First-principles data

hybrid DFT (HSE06) gives tungsten incorporated on the aluminum sublattice in wurtzite aluminum nitride (charge -1, spin 2, about Cs symmetry, nucleus: Al with 4 N at 1.85 to 1.91 Å, 3.07 Å from the atom with the most spin) (remark: sensitive to the k-mesh; the sign means little, as η is near 1) a ²⁷Al nuclear quadrupole coupling constant (NQCC) of -2.08 MHz and an asymmetry of the EFG tensor of 0.93.